DFT results

Task: estimate the detailed balance with unit sticking on rev-vdW-DF2 result for adsorbed AlHCl$_{2}$ on Al-terminated Al$_{3}$Ta(110) (remark: this method missed its lab check on binding energies).
Answer: log10 of the desorption rate constant in s⁻¹ (200 °C) -5.4, log10 of the desorption rate constant in s⁻¹ (300 °C) -1.5 and log10 of the desorption rate constant in s⁻¹ (400 °C) 1.2